Simulation summary

We ran LAK on CoIn2Na3O6 (C2/m, #12) (remark: doubtful: it includes the strain energy of another functional's geometry) and found that its heat of formation is -1.87 eV per atom.